With HSE06+D3(BJ), we obtain for orpiment (diarsenic trisulfide) (space group #14) ((010) in-plane biaxial strain of -1%) a calculated smallest direct gap of 2.967 eV. When unstrained As2S3 (phase not stated) is measured, the smallest direct gap is 2.9 eV (single crystal, 10 K, strong direct-transition edge, optical absorption).
Calculations on Ca2BO3F (space group R-3c) with PET-OMat-S (machine-learned potential) yield an elastic constant C44 of 2.65 GPa and a Poisson's ratio (Hill average) of 0.423.
Calculations on GeRuSi (space group Pnma) with PET-OMat-S (machine-learned potential) yield a bulk modulus of 152 GPa.
Calculations on silicon dioxide (space group #1) (+2% [100] uniaxial strain) with DFT-PBEsol (remark: doubtful: it relaxed to a cell whose proportions differ from the given one's by over 8%) yield an electron effective mass of 0.59 electron masses. Measurements on SiO2 (amorphous) find an electron mass of 0.5 m_e (film, tunnelling effective mass, thermally grown thin oxide, Fowler-Nordheim tunnelling).
With vdW-DF2, we obtain for TaNbN2 (space group #44) ((001) in-plane biaxial strain of -2%) an energy relative to the unstrained cell of 21.51 meV/atom and a mean in-plane stress, positive in tension of -15.45 GPa.
With SOGGA, we obtain for TiCu2Al (space group #194) a density of states within about 0.2 eV of the Fermi level of 0.423 states/eV per atom.
With MACE-MPA-0 (machine-learned potential), we obtain for TiNb5Ga2C2 (space group #38) (same cell size and shape as Zr5TiGa2C2) a bulk modulus of 54 GPa.
With vdW-DF3-opt2, we obtain for Ag4Mg5Tl (space group #123) ((001) in-plane biaxial strain of +3%) a density of states within about 0.2 eV of the Fermi level of 0.318 states/eV per atom.